SiH2OCH(CH3)2 on Si/Ti-terminated Ti5Si3(0001) was studied in rev-vdW-DF2 (remark: the program warned about an electronic state), where its minimum adsorbate–surface O–Ti distance equals 2.12 angstrom, its minimum adsorbate–surface Si–Ti distance equals 2.54 angstrom, its minimum adsorbate–surface H–Ti distance equals 2.03 angstrom, its intramolecular C–C bond length of the adsorbed species equals 1.52 angstrom, its intra-adsorbate C–O bond length equals 1.47 angstrom and its intra-adsorbate O–Si bond length equals 1.73 angstrom.